{"formula": "Ca3Ag2Ga7 intermetallic", "sg": "R-3m", "xc": "r2SCAN", "electrons per atom (filled shells, Ag 4d)": 9.7, "band centre from the Fermi level (filled shells, Ag 4d) [eV]": -5.48, "electrons per atom (filled shells, Ga 4s)": 1.2, "band centre from the Fermi level (filled shells, Ga 4s) [eV]": -6.32, "electrons per atom (filled shells, Ga 4p)": 2.5, "band centre from the Fermi level (filled shells, Ga 4p) [eV]": -3.18}
{"formula": "Zr3Co2Zn", "sg": "P4/mmm", "xc": "r2SCAN", "electrons per atom (filled shells, Zr 4d)": 3.3, "band centre from the Fermi level (filled shells, Zr 4d) [eV]": -2.02, "electrons per atom (filled shells, Co 3d)": 7.7, "band centre from the Fermi level (filled shells, Co 3d) [eV]": -2.39, "electrons per atom (filled shells, Zn 3d)": 9.9, "band centre from the Fermi level (filled shells, Zn 3d) [eV]": -7.17}
{"formula": "strontium iridium phosphide (SrIrP)", "sg": "P213", "xc": "r2SCAN", "electrons per atom (filled shells, Ir 5d)": 8.3, "band centre from the Fermi level (filled shells, Ir 5d) [eV]": -2.82, "electrons per atom (filled shells, P 3p)": 3.9, "band centre from the Fermi level (filled shells, P 3p) [eV]": -4.24}
{"formula": "MnIr5", "sg": "Cm", "xc": "r2SCAN", "electrons per atom (filled shells, Mn 3d)": 5.6, "band centre from the Fermi level (filled shells, Mn 3d) [eV]": -3.01, "electrons per atom (filled shells, Ir 5d)": 7.9, "band centre from the Fermi level (filled shells, Ir 5d) [eV]": -3.93}
{"formula": "Au8ZnGa2 intermetallic", "sg": "P-1", "xc": "r2SCAN", "electrons per atom (filled shells, Ga 4p)": 2.6, "band centre from the Fermi level (filled shells, Ga 4p) [eV]": -4.21}
{"formula": "calcium ruthenium germanide (CaRu2Ge2)", "sg": "I4/mmm", "xc": "r2SCAN", "electrons per atom (filled shells, Ru 4d)": 7.6, "band centre from the Fermi level (filled shells, Ru 4d) [eV]": -2.09, "electrons per atom (filled shells, Ge 4s)": 1.4, "band centre from the Fermi level (filled shells, Ge 4s) [eV]": -9.13, "electrons per atom (filled shells, Ge 4p)": 2.9, "band centre from the Fermi level (filled shells, Ge 4p) [eV]": -3.33}
{"formula": "TlGeBr2Cl", "sg": "Cm", "xc": "r2SCAN+rVV10", "electrons per atom (filled shells, Tl 6s)": 2.0, "band centre from the valence band top (filled shells, Tl 6s) [eV]": -5.55, "electrons per atom (filled shells, Tl 6p)": 0.7, "electrons per atom (filled shells, Ge 4s)": 1.9, "band centre from the valence band top (filled shells, Ge 4s) [eV]": -7.20, "electrons per atom (filled shells, Ge 4p)": 1.7}
{"formula": "hafnium nickel aluminum germanide (Hf3NiAl3Ge2)", "sg": "P-62m", "xc": "r2SCAN", "electrons per atom (filled shells, Hf 5d)": 3.2, "band centre from the Fermi level (filled shells, Hf 5d) [eV]": -2.69, "electrons per atom (filled shells, Ni 3d)": 8.9, "band centre from the Fermi level (filled shells, Ni 3d) [eV]": -2.66, "electrons per atom (filled shells, Al 3p)": 2.2, "band centre from the Fermi level (filled shells, Al 3p) [eV]": -4.15}